detachment of the C(CH2)CHCHCHCH ring from Pt(cyclo[C(CH2)CHCHCHCH])* on Pt(111), with both the ring and Pt remaining adsorbed; RPBE//rev-vdW-DF2 (remark: this method puts whole depositions too far uphill; an adsorbate's ring lies on the surface, and has nearly left its metal); energy of reaction with all species adsorbed separately 0.01 eV
SiH2Cl2 + GeH2 → GeH2ClSiH2Cl (insertion, gas phase); CCSD(T)//ωB97X-D3(BJ); enthalpy of reaction at 298 K -146.5 kJ mol⁻¹
gallium(III) phosphide in F-43m, Ni interstitial at the P core of the perfect 60° dislocation, Burgers vector 1/2⟨110⟩, line along ⟨110⟩, glide plane (111), core structure: glide set, with a 5/7 ring and a single period, one defect per 15.4 Å of line; HSE06 on r2SCAN geometries (remark: the same calculation in r2SCAN missed its lab check in Si); Eb to the dislocation (Eb > 0 attractive), EF − E_VBM = 0.68 eV 1.63 eV; Eb to the dislocation (Eb > 0 attractive), EF − E_VBM = 1.51 eV 1.34 eV
alpha-quartz silicon dioxide in P3221, Al-Na pair (Al_Si–Na_i), charge +1, spin 1/2, about C1 symmetry, nucleus: Si with 4 O at 1.59 to 1.68 Å, 1.68 Å from the atom with the most spin; HSE06 (remark: HSE06, which gave the structure, may spread the hole too far; the isotropic part lacks core polarization); ²⁹Si a_iso 24.4 MHz; anisotropic ²⁹Si hyperfine constant b (A∥ = a + 2b) -0.65 MHz